Computed values

substitutional C on the O site near the amorphous Al2O3/bixbyite In2O3(001) interface, 2.5 Å into the bixbyite In2O3 from interface 1
functional: r2SCAN
remark: one site in one model; a metastable level in HSE06; the defect moves or rebonds away from this site; includes a wider rearrangement of the stack; an unsure charge correction; the same calculation in HSE06 missed its lab check
thermodynamic charge transition level ε(+6/+4) above the valence-band maximum of bixbyite In2O3: 1.36 eV